Calculated properties

beta-molybdenum disilicide, interstitial gold atom by r²SCAN => shortest Au–Si bond length, q = +1 2.21 Å, shortest Au–Si bond length, q = -1 2.22 Å